Computed values

When Na₂HgCl₄ (Cmmm) is calculated with r2SCAN+rVV10, the magnetic moment is 0.00 μB/atom.